Calculated properties

Crystal	Theory	Remark	Computed slab gap [eV]
amorphous SiO2/largely crystalline HfO2 with an oxide layer of 50% Mo and 50% Yb	r2SCAN with HSE06's opening	a learned potential made the glass; 4f levels left out	3.261
amorphous SiO2/largely crystalline HfO2 with an oxide layer of 75% Sc and 25% C	r2SCAN with HSE06's opening	a learned potential made the glass	4.902
a-SiO₂/largely crystalline HfO₂ stack with a dipole layer of 75% Al/25% Hg oxide	r2SCAN with HSE06's opening	a learned potential made the glass	3.645
amorphous SiO2/largely crystalline HfO2 with an oxide layer of 50% Mg and 50% Tm, at 3.6×10¹⁴ cations/cm²	r2SCAN with HSE06's opening	a learned potential made the glass; this method failed its lab check; 4f levels left out	4.978
a-SiO₂/largely crystalline HfO₂ stack with a dipole layer of 50% Dy/50% Po oxide	r2SCAN with HSE06's opening	a learned potential made the glass; 4f levels left out	3.846
a-SiO₂/largely crystalline HfO₂ stack with a dipole layer of 50% Ag/50% Sn oxide	r2SCAN with HSE06's opening	a learned potential made the glass	2.722
amorphous SiO2/largely crystalline HfO2 with an oxide layer of 75% Mg and 25% Ba	r2SCAN with HSE06's opening	a learned potential made the glass	4.863
amorphous SiO2/largely crystalline HfO2 with an oxide layer of 75% Ti and 25% Tc	r2SCAN with HSE06's opening	a learned potential made the glass	2.112
a-SiO₂/largely crystalline HfO₂ stack with a dipole layer of 75% Sn/25% Ce oxide	r2SCAN with HSE06's opening	a learned potential made the glass	2.899
GdO_x-layered amorphous SiO₂/largely crystalline HfO₂ stack at a cation areal density of 3.6×10¹⁴ cm⁻²	r2SCAN with HSE06's opening	a learned potential made the glass; this method failed its lab check; 4f levels left out	4.973
a-SiO₂/largely crystalline HfO₂ stack with a dipole layer of 75% Ta/25% B oxide	r2SCAN with HSE06's opening	a learned potential made the glass	4.782
a-SiO₂/largely crystalline HfO₂ stack with a dipole layer of 75% Ge/25% Dy oxide	r2SCAN with HSE06's opening	a learned potential made the glass; 4f levels left out	4.823